Computed values

According to r2SCAN+rVV10//rev-vdW-DF2, Cu(CF3C(O)CC(CF3)O)(vtms) adsorbed on Al/Cu-terminated θ-CuAl2(101) (vtms: vinyltrimethylsilane, SiC5H12) (remark: the same calculation in rev-vdW-DF2 missed its lab check; a bond is so stretched that an adsorbate may be little more than its pieces) has an E_f relative to solid Cu and gas-phase CH₄, SiH₄, H₂O, HF and H₂ molecules of 11.99 eV.
According to r²SCAN, Mg diffusion along the Σ5 (001) twist grain boundary in fcc Al (remark: this method missed its lab check) has a solute segregation energy from the preferred site in bulk aluminum (negative for binding) of -0.24 eV.
According to rev-vdW-DF2, the Mo–N(CH₃)₂ bond scission step Mo((CH₃)₃CN)2(N(CH₃)₂)2* → Mo((CH₃)₃CN)2(N(CH₃)₂)* + N(CH₃)₂* on an Mo(321) surface carrying 7.8 H atoms nm⁻² (1.67 nm² cell) (remark: this method missed its lab check on clean surfaces' barriers; the barrier may be far too high, as the path may not begin at the reactant's lowest pose; the saddle has no imaginary mode on a rigid slab) has a transition-state energy relative to the adsorbed reactant of 0.38 eV, an apparent activation energy relative to the gas-phase reactant of -3.74 eV and a ΔE_a,app (covered − clean), with gas-phase reference states of 0.69 eV.
At the PBEsol on r2SCAN geometries level, La diffusion via vacancies in cubic Ru-Ti compound RuTi (Pm3̄m) (starting from La on Ru's site and a vacancy of Ru, whose lowest pair has La moved to Ti's site) (remark: not checked against measurements; a structure wasn't relaxed in its final electronic state; may not be converged with the cell's size; the host rearranges differently round the pair and the lone vacancy) shows an E_b(solute–vacancy), with E_b > 0 for attraction of 1.26 eV.
According to r²SCAN, an O atom (bonded to 2 In and 1 Ga; 2.46 Å from the defect) at interstitial H (charge -1; as a hydroxyl; nearest metals Ga at 2.4 Å, In at 2.6 Å, Ga at 2.7 Å, Ga at 2.9 Å and Ga at 2.9 Å) in amorphous InGaO_x (In/Ga = 1/5) (remark: not checked against measurements; a learned potential made the glass; metals trap two of the electrons, and in HSE06 such forms are almost never as stable as charge +1; without the cell's charged background, about 0.2 eV higher per unit of positive charge; with the core hole its sign may differ) has an O 1s BE shift (initial state only) vs. mean O BE of the defect-free film of -0.56 eV and an O 1s BE shift (initial state only, same atom, defective minus pristine) of -0.11 eV.
According to RPBE//r2SCAN+rVV10, the reaction O(g) → O(surface) on GaAs(110) surface carrying 2.2 adsorbed oxygen atoms per nm², with no adsorbates beforehand (1.35 nm² cell) (remark: r2SCAN+rVV10 missed its lab check on metals; a rebuilt layer, which a real surface needn't reach) has a mean energy of reaction for building up this coverage from zero of -5.09 eV.
At the r2SCAN+rVV10 level, an SnS-type monolayer of Sn2SSe (Sn and S above, Sn and Se below) (relaxed from a polar start) (remark: not checked against measurements) shows a valence band maximum relative to the vacuum above, at 0.78 of the way from Γ to X of -4.760 eV and an E_CBM(0.85 Γ→Y) − E_vac (top side) of -3.203 eV.
At the r2SCAN-D4/SMD//B3LYP-D4 level, the aqueous-phase reaction of HF with SiH₂(SiH₃)-SiH₃ (Si cluster model) that breaks the Si-Si bond (2 further explicit waters, etchant at 1 mol/L, associative path) (remark: this method missed its lab check; the change with temperature is unreliable) shows a common logarithm of the transition-state theory (TST) rate per bond per second in 1 molar etchant at 80 °C of -5.6.
According to r2SCAN with a full core hole, an O atom (neighbours In at 2.08 Å (which has 5 O), Ga at 2.11 Å (5 O), In at 2.14 Å (5 O), Zn at 2.14 Å (4 O); 2.79 Å from the defect) at an O vacancy (charge +2; the missing O was bonded to 1 In, 1 Ga and 1 Zn; nearest metals Zn at 2.3 Å, In at 2.4 Å, Ga at 2.6 Å, In at 3.0 Å and In at 3.2 Å) in amorphous In-Ga-Zn-O (In:Ga:Zn = 2:3:1) (remark: such values missed their lab check; a learned potential made the glass; includes a lasting rearrangement of the glass) has a defect-induced shift of the same atom's O K-edge onset of -0.34 eV and an E_centroid(with defect) − E_centroid(without defect) for the same atom's O K-edge absorption of -0.67 eV.
At the r2SCAN+rVV10 level, a neutral In atom on Si's site in H-terminated Si(001)-(2×1) under −1.5% biaxial strain (2.29 nm² cell) shows a mean length of the In atom's bonds to the host (in the sixth atomic layer) of 2.52 Å, a mean length of the In atom's bonds to the host (in the ninth atomic layer) of 2.52 Å and a mean length of the In atom's bonds to the host (in the top atomic layer, without that site's H) of 2.54 Å.
According to PBEsol on r2SCAN+rVV10 geometries, a SrTiO₃-based perovskite alloy with 4 Ba on the Sr sublattice and 4 Hf on the Ti sublattice per 8 formula units (one quasi-random cell, stress-free, space group Cc, pseudocubic axes a ≤ b ≤ c) (remark: not checked against measurements) has an average Born effective charge of Sr along the a axis of 2.51 e, an avg. Sr Born effective charge (BEC, bb component) of 2.63 e, a mean Z*_cc(Sr) of 2.63 e, an average Born effective charge of Ba along the a axis of 2.78 e, an avg. Ba Born effective charge (BEC, bb component) of 2.72 e and a mean Z*_cc(Ba) of 2.72 e.
According to RPBE//r2SCAN+rVV10, the etch step (*Si)2SiI2 → the surface without it + SiI2(g) (SiI2 leaving; once the site has reacted with 1 HI) on Si(111) with a single hydrogen atom chemisorbed on each first-layer silicon atom (1.15 nm² cell) (remark: r2SCAN+rVV10 missed its lab check on desorption; the product is barely a minimum) has an energy required to desorb the volatile reaction product of -0.43 eV.
At the r2SCAN+rVV10 level, an O atom (bonded to H and C; accepting an H bond from N, donating an H bond to O) of intact adsorbed hexafluoroacetylacetone (enol) on fully NH-covered TiN(111), with NH on the N sites that continue the bulk lattice (coverage 1.08 per nm²) (remark: an idealized termination; a bond of the surface opens) shows an O-H bond distance of 0.99 angstrom, an O-C bond distance of 1.36 angstrom, a r(H···A) as hydrogen-bond acceptor from N–H of 2.22 angstrom, a H···O distance as donor D in D–H···O of 1.76 angstrom and a vertical distance above the highest heavy atom of the adsorbate-free surface of 3.1 angstrom.
At the harmonic transition-state theory on rev-vdW-DF2 level, the reaction Hf(N(CH3)2)4* + H* → Hf(N(CH3)2)3* + HN(CH3)2* on Hf/N-terminated HfN(100) (remark: this method missed its lab check on barriers; the saddle is only one stage's, and another may be higher; a lower minimum lies just before the saddle; DFT didn't follow the whole path) shows a log10(k_f/s⁻¹) at 200 °C, per site at unit coverages of -5.5, a log10(k_f/s⁻¹) at 300 °C, per site at unit coverages of -2.5 and a log10(k_f/s⁻¹) at 400 °C, per site at unit coverages of -0.4.
According to r2SCAN with semicore states, an O atom (bonded to 1 In and 3 Zn at 1.92 to 2.14 Å) in amorphous In-Ga-Zn-O (In:Ga:Zn = 1:3:6) (defect-free, quenched sample 7) (remark: such values missed their lab check; a learned potential made the glass) has a C_Q (e²qQ/h) of ¹⁷O of 3.27 MHz.
According to harmonic transition-state theory on r2SCAN+rVV10//rev-vdW-DF2, the reaction Ir(CH2CHCHCH2)(Cp)* + O* → Ir(cyclo[CCHCHCHCH])(CH2CHCHCH2)* + OH* on Ir(100) (remark: the same calculation in rev-vdW-DF2 missed its lab check on barriers) has a log10(k_f/s⁻¹) at 200 °C, per site at unit coverages of 12.1, a log10(k_f/s⁻¹) at 300 °C, per site at unit coverages of 12.1 and a log10(k_f/s⁻¹) at 400 °C, per site at unit coverages of 12.1.
At the HSE06 (relaxed in HSE06) level, an interstitial O2 molecule in amorphous Ga-Zn oxide (Ga:Zn = 1:1) (at a site beside a void where it rests at charge 0 as a triplet O2 molecule, with O bonded to Zn at 2.33 Å, and O bonded to no metal, Fermi level at the conduction band minimum, against O2 gas) (remark: a learned potential made the glass; not checked against measurements, and a related check on crystals missed; without dispersion; one site in one model) shows a charged-state formation energy (q = 0) of 0.76 eV and a charged-state formation energy (q = -1) of -0.63 eV.
According to r2SCAN+rVV10, an unsaturated Si bond (backing atoms Ge, Ge, O) in the vicinity of the boundary between HfO₂/SiO₂ and Si₀.₇₅Ge₀.₂₅(001) constrained to the Si in-plane lattice parameter (0.4 Å into the Si0.75Ge0.25 from interface 4, the lower (001) face of Si0.75Ge0.25 against SiO2, total charge 0, reaction: Si• + HF → Si-F + H) (remark: one path at one site in one model; the released atom ends up bonded, not free; an end point may not be fully relaxed; more than one step, with one saddle converged; not checked against measurements) has an apparent activation energy relative to the separated neutral dangling bond and gas-phase HF of 0.52 eV.
According to LAK ΔSCF on r2SCAN geometries, an In atom (neighbours O at 2.05, 2.05, 2.06 and 2.18 Å; nearest metal In at 3.16 Å; 2.43 Å from the defect) at an O vacancy (charge +2; the missing O was bonded to 4 In; nearest metals In at 2.4 Å, In at 2.4 Å, In at 2.5 Å, In at 2.6 Å and Zn at 3.7 Å) in amorphous In-Zn oxide (In:Zn = 5:1) (remark: not checked against measurements; a learned potential made the glass; without the cell's charged background, about 0.2 eV higher per unit of positive charge) has an In 3d XPS binding energy shift vs. the mean over In atoms in the defect-free film of 0.75 eV.
According to GGA-PBEsol, Mo diffusion along the Σ11 (113)[1-10] symmetric tilt grain boundary in fcc Rh (remark: the same calculation in r2SCAN missed its lab check) has a Mo–V pair migration energy along [11̄0] (Rh sites) of 1.04 eV and a Mo–V pair migration energy along [332̄] (Rh sites) of 2.04 eV.
At the rev-vdW-DF2 level, CH3CH adsorbed on Al-terminated Ni2Al3(10-11) (remark: this method missed its lab check) shows a formation energy relative to CH₄(g) and H₂(g) of 0.91 eV.
According to HSE06 on r2SCAN geometries, an O atom (bonded to 2 Ga and 1 Zn; 3.76 Å from the defect) at interstitial H (charge +1; as a hydroxyl; nearest metals Ga at 2.5 Å, Ga at 2.5 Å, Ga at 2.8 Å, Zn at 3.1 Å and Zn at 3.3 Å) in amorphous GaZnO_x (Ga/Zn = 5/1) (remark: such values missed their lab check; a learned potential made the glass) has a C_Q (e²qQ/h) of ¹⁷O of 7.12 MHz.
At the ωB97X-D3(BJ) level, the transition state of the gas-phase protolysis Ni(EtCp)2 + HCOOH → Ni(EtCp)(HCOO) + EtCpH (triplet path; EtCpH: 1-ethylcyclopentadiene) shows an interatomic distance R(Ni-C) of the cleaving bond of 2.25 angstrom, a breaking-bond Ni-C MBO of 0.83, an interatomic distance R(H-O) of the cleaving bond of 1.24 angstrom, a breaking-bond H-O MBO of 0.43, an interatomic distance R(Ni-O) of the incipient bond of 2.03 angstrom and a Mayer bond order of the developing nickel–oxygen bond of 0.43.
According to rev-vdW-DF2, the reaction RuCp2* → Ru(Cp)* + (Cp)* on Ru(10-15) precovered with 1.8 (Cp) per nm² (1.69 nm² cell) (remark: this method missed its lab check on clean surfaces' barriers; it binds differently on the clean surface) has a ΔE_a,app (covered − clean), with gas-phase reference states of 0.92 eV.